Computed values

According to PBEsol, one adsorbed Rh atom at an A-type step (square microfacet) of Rh(111) with an alternating Rh–Cu step edge (remark: the added element's arrangement is assumed) has a first-neighbor distance to Rh at the foot of the step of 2.50 Å, a net Bader charge at the bottom of the step of -0.04 e and a magnitude of the Hirshfeld-partitioned spin moment at the step foot of 0.00 Bohr magnetons.

At the r2SCAN+rVV10 level, a single Ir adatom on Rh_1ML/Ir(111) (pseudomorphic) (remark: the program warned about an electronic state; the added element's arrangement is assumed) shows a d_min(adatom–Rh) at the lowest-energy adsorption site of 2.44 Å, an adsorption height at the most stable site, measured from the clean surface's topmost atom of 1.83 Å, a net Bader charge at the lowest-energy adsorption site of -0.14 e and an adatom spin moment magnitude (Hirshfeld) at the preferred adsorption site of 1.57 Bohr magnetons.